Crystal	Case	Theory	Ground-state partial charge on gallium from Bader analysis [e]	Defect-induced change in the Bader charge on gallium [e]
Ga1 N1	P-F pair (P_N–F_N), charge +2, atom: Ga with 2 N at 1.87 Å, 1 P at 2.18 Å and 1 F at 2.24 Å, 2.2 Å from the defect	DFT (r2SCAN)	1.41	-0.20